crystal	space group	system	theory	remark	result	experimental value
Sc3ZnGa2	P4/mmm	-	DFT (PBEsol)	-	density of states within about 0.2 eV of the Fermi energy 0.570 states/eV per atom; G_Hill 46.35 GPa; VRH-averaged elastic modulus E 117.7 GPa; elastic stiffness c11 114.3 GPa; elastic stiffness c12 67.68 GPa; elastic stiffness c13 73.36 GPa	-
As2Na2Sn	No. 164	-	TPSS	-	density of states within about 0.2 eV of the Fermi energy 0.371 states/eV per atom	-
B2 CdLa	-	-	BEEF-vdW	-	density of states within about 0.2 eV of the Fermi energy 1.435 states/eV per atom; average v_F 2.735 10⁵ m/s; ħω_p (directional average) 3.695 eV; mean ρ_0 × λ over crystal directions 14.01 10⁻¹⁶ Ω m²	-
B2 MnPd	-	-	TM	not the ground state	density of states within about 0.2 eV of the Fermi energy 0.544 states/eV per atom; spin polarization near E_F -51.00 %; maximum local spin moment 3.948 Bohr magnetons	MnPd (P4/mmm): ordered moment 4.4 μB (for Mn, neutron diffraction)
MoRu3TaTi	No. 156	-	r2SCAN+SOC	-	density of states within about 0.2 eV of the Fermi energy 1.175 states/eV per atom	-
Sr2PtPd3	R-3m	-	BLYP	-	density of states within about 0.2 eV of the Fermi energy 0.508 states/eV per atom	-
W3VC2N2	R-3m	-	DFT (PBEsol)	-	density of states within about 0.2 eV of the Fermi energy 0.595 states/eV per atom; G_Hill 139.7 GPa; VRH-averaged elastic modulus E 372.4 GPa; elastic stiffness c11 550.4 GPa; elastic stiffness c12 245.3 GPa; elastic stiffness c13 315.6 GPa	-
Pd7Sr	No. 225	-	HSE12	-	density of states within about 0.2 eV of the Fermi energy 0.831 states/eV per atom	-
CN2Ru2Ti	No. 139	using the Hf2TiCN2 cell parameters	DFT (r2SCAN)	-	density of states within about 0.2 eV of the Fermi energy 0.771 states/eV per atom; spin polarization near E_F -65.17 %; maximum local spin moment 1.131 Bohr magnetons	-
ZrCo2Zn	I4/mmm	on the lattice of VCo2Zn	DFT (PBEsol)	-	density of states within about 0.2 eV of the Fermi energy 0.285 states/eV per atom; average v_F 4.107 10⁵ m/s; maximum local spin moment 0.000 Bohr magnetons	-
orthorhombic nickel germanide	-	(001)-plane biaxial strain: -3%	DFT (r2SCAN)	-	density of states within about 0.2 eV of the Fermi energy 0.349 states/eV per atom; average in-plane stress (tensile positive) -7.618 GPa	-
Au2InSb	No. 47	-	hybrid DFT (HSE06)	doubtful	density of states within about 0.2 eV of the Fermi energy 0.320 states/eV per atom	-
RuTe5	No. 65	pressurized to 1.5 GPa	r2SCAN-L	-	density of states within about 0.2 eV of the Fermi energy 0.638 states/eV per atom	-
TiIrPt	P63/mmc	-	WC+SOC	-	density of states within about 0.2 eV of the Fermi energy 0.641 states/eV per atom	-
Pt3Ti	No. 139	-	DFT (LDA)	-	density of states within about 0.2 eV of the Fermi energy 0.605 states/eV per atom; average v_F 3.294 10⁵ m/s	-
Al2LuPd4Y	No. 187	-	rSCAN	-	density of states within about 0.2 eV of the Fermi energy 0.556 states/eV per atom	-
Au3Cr	No. 221	using the CrIr3 cell parameters	DFT (r2SCAN)	-	density of states within about 0.2 eV of the Fermi energy 0.358 states/eV per atom; average v_F 5.264 10⁵ m/s; spin polarization near E_F -14.16 %; maximum local spin moment 3.855 Bohr magnetons	-
Mg3Ir2RhSn3	P-62m	-	vdW-DF-cx	-	density of states within about 0.2 eV of the Fermi energy 0.482 states/eV per atom	-
GaInPSb	No. 160	-	r2SCAN+rVV10	-	density of states within about 0.2 eV of the Fermi energy 0.057 states/eV per atom	-
GeHgIn2Sr	No. 107	-	BEEF-vdW	doubtful	density of states within about 0.2 eV of the Fermi energy 0.364 states/eV per atom	-
SrPt3Al2	P6/mmm	on the lattice of LaPt3Al2	hybrid DFT (HSE06)	-	density of states within about 0.2 eV of the Fermi energy 0.253 states/eV per atom	-
NSc2	No. 164	using the Sc2O cell parameters	DFT (r2SCAN)	-	density of states within about 0.2 eV of the Fermi energy 0.868 states/eV per atom; average v_F 2.551 10⁵ m/s	-
V2MoRh	Fm-3m	-	DFT (PBEsol)	-	density of states within about 0.2 eV of the Fermi energy 1.275 states/eV per atom; G_Hill 100.1 GPa; VRH-averaged elastic modulus E 265.0 GPa; elastic stiffness c11 403.7 GPa; elastic stiffness c12 174.0 GPa; elastic stiffness c44 91.33 GPa	-
Ca3Hg2P4	C2/m	on the lattice of Ca3Zn2P4	rVV10	-	density of states within about 0.2 eV of the Fermi energy 0.105 states/eV per atom	-
Hf4C3O	Cmmm	-	BLYP+U	-	density of states within about 0.2 eV of the Fermi energy 0.235 states/eV per atom	-
Pt2Rh	No. 71	-	DFT (r2SCAN)	-	density of states within about 0.2 eV of the Fermi energy 1.830 states/eV per atom; average v_F 3.681 10⁵ m/s	-
AlNiTa	No. 187	-	DFT (r2SCAN)	-	density of states within about 0.2 eV of the Fermi energy 0.796 states/eV per atom; average v_F 2.372 10⁵ m/s	-
HfNbOSc2	No. 123	-	LAK	-	density of states within about 0.2 eV of the Fermi energy 0.756 states/eV per atom	-
Rh2Sb	No. 225	-	BEEF-vdW	-	density of states within about 0.2 eV of the Fermi energy 0.454 states/eV per atom; average v_F 6.585 10⁵ m/s	-
B2 RhTi	-	-	optPBE-vdW	-	density of states within about 0.2 eV of the Fermi energy 1.481 states/eV per atom; average v_F 3.355 10⁵ m/s	-
CuMoV2	No. 129	-	DFT (PBEsol)	-	density of states within about 0.2 eV of the Fermi energy 0.648 states/eV per atom	-
CuPtTi	No. 129	using the TiPtAu cell parameters	DFT (PBEsol)	-	density of states within about 0.2 eV of the Fermi energy 0.442 states/eV per atom; ħω_p (directional average) 3.813 eV; ħω_p,ab 4.160 eV; intraband plasma frequency ω_p (E ∥ c) 3.001 eV; mean ρ_0 × λ over crystal directions 16.05 10⁻¹⁶ Ω m²; ab-plane ρ × λ 13.78 10⁻¹⁶ Ω m²	-